Simulation summary

NiNa6Cl8 (Fm-3m) was studied in r²SCAN+U, where its net magnetization equals 0.00 μ_B/atom.
Cu3Ni (Cmmm) was studied in DFT-r2SCAN, where its net magnetization equals 0.00 μ_B/atom.
ZnNi8 (I4/mmm) was studied in DFT-r2SCAN, where its net magnetization equals 0.52 μ_B/atom.
Within r²SCAN+U, MnFe3(PO4)4 (Pm) is found to have a net magnetization of 0.00 μ_B/atom.
AcCuPu2N4 (Cmcm) was studied in DFT-r2SCAN, where its net magnetization equals 1.00 μ_B/atom.
K2Y2PuS6 (C2/m) was studied in r²SCAN+rVV10, where its net magnetization equals 0.36 μ_B/atom.
Within DFT-r2SCAN, Rh6Mo3V (P2_1/m) is found to have a net magnetization of 0.07 μ_B/atom.
CrOF (P2_1/m) was studied in r²SCAN+U, where its net magnetization equals 0.00 μ_B/atom.
Within DFT-r2SCAN, CrPd5Sb (P4/mmm) is found to have a net magnetization of 0.00 μ_B/atom.
Within r²SCAN+rVV10, C6H12FeN8O8 (P-1) is found to have a net magnetization of 0.00 μ_B/atom.
Co2LaGe (P6_3/mmc) was studied in DFT-r2SCAN, where its net magnetization equals 0.71 μ_B/atom.
Ca2MnGaS5 (Cmc21) was studied in DFT-r2SCAN, where its net magnetization equals 0.00 μ_B/atom.